Computed values

- LaAuZnAs2 (11-20) (space group #156), 8.6 Å thick film: HSE06 (remark: doubtful: it includes the strain energy of another functional's geometry) surface formation energy 0.66 J/m^2
- PrSF (space group #129), O_F, 25% O doping: r2SCAN total spin magnetic moment of the cell 7.029 μ_B, highest spin magnetic moment among all atomic sites 1.754 μ_B
- AuCoF6, sheet: r2SCAN unit cell dimension a 4.888 angstrom, lattice parameter b 5.377 angstrom, z_max − z_min of the atomic positions 3.115 angstrom
- Mg2Sn2P3As (space group C2), Ge substituting for P (site 1 of 2), 1 in 12: r2SCAN total spin magnetic moment of the cell 1 μ_B, highest spin magnetic moment among all atomic sites 0.334 μ_B
- In2Sn (001) (space group #12), 13.0 Å thick film: MS-B86bl WF 4.03 eV
- Sb2Te2Se3 (space group #12): LDA formation enthalpy -0.03 eV atom⁻¹
- NaAcPo2 (space group R-3m), (11-20) surface, 4.8 Å film: HSE06 ionization energy 5.28 eV
- ScPtZn (space group #157), neutral C_i, 27 atoms/cell: rMS-RPBEl density of states N(E) averaged over approximately EF ± 0.4 eV 0.570 states/eV per atom
- BaSi2 (space group P4332), Y substituting for Ba, 1 in 8: N12 substitution energy E_sub -0.09 eV
- Cd2ZnS3 (space group #186), Hg_Zn, substituted fraction x = 1/6: r2SCAN substitution energy E_sub 1.30 eV
- LaCu2Ga3 (space group #191), neutral Cu_Ga, 36-atom supercell, referenced to the pure elements: PBEsol defect formation enthalpy ΔHf 0.28 eV
- Co6PdPtNi (space group #8): PET-OMat-S (machine-learned potential) polycrystalline transverse sound velocity 2.779 km s⁻¹, Debye temperature derived from elastic moduli 402.9 K
- Cs3Ag3P2 (space group #166), Mg_Ag, substituted fraction x = 1/12: r2SCAN (remark: doubtful) substitution energy E_sub 0.58 eV
- Ti8Ir2Ga (110) (space group #12), 12.3 Å thick film: PBEsol WF 3.52 eV
- LaAgSeTe (space group #14): mTASK theoretical largest spacing between adjacent energy levels near the Fermi level 1.488 eV, theoretical HOMO-LUMO gap 1.488 eV
- Ag2Cu7 (space group #139): r2SCAN+SOC (remark: doubtful: it includes the strain energy of another functional's geometry) formation enthalpy 0.05 eV atom⁻¹